Compound & Symmetry & Case & Theory & Remark & Result \\
\hline
the reaction Ni(tmeda)Cl2(g) + 3 SiH3N(CH3)2(g) → NiSi2(s) + tmeda(g) + 3 CH3NCH2(g) + SiCl2(g) + 6 H2(g) & - & tmeda: tetramethylethylenediamine & ωB97M(2) with measured sublimation enthalpies and rev-vdW-DF2's formation energy of the solid & the same calculation in ωB97M-V missed its lab check & ΔH_rxn(298 K) 4.25 eV \\
zinc blende gallium monoarsenide & - & As monovacancy neighboring a S-for-As substitution, net spin 0 μB at charge 0 and 1 μB at charge -1 & DD-r2SCAN & the same atoms are lower as another defect; it has rearranged away from the named sites & generalized coordinate change ΔQ, charge states 0/-1 17.17 amu^½ Å; largest atomic displacement between the 0 and -1 charge states 1.75 angstrom \\
tantalum(III) nitride (TaN) & P-62m & Br interstitial migration, at rest Br takes a site of N and pushes that atom out & r2SCAN+rVV10 on rescaled r2SCAN geometries & not checked against measurements; the small cell strains the interstitial, raising its energy; the small cell strains the saddle, raising its energy; a lower path may have been missed & migration energy Em along [001] excluding zero-point energy 3.76 eV; energy barrier for [001] diffusion with zero-point vibrational energy from r2SCAN 3.75 eV \\
single Rh interstitial in bond-switching amorphous SiO2 of ordinary density & - & charge 0, mean over cells' lowest sites & r2SCAN+rVV10 on r2SCAN geometries & not checked against measurements; the glass is a bond-switching model & solution energy referenced to bulk Rh 3.79 eV; solution energy with a gas-phase Rh atom as reference -2.00 eV \\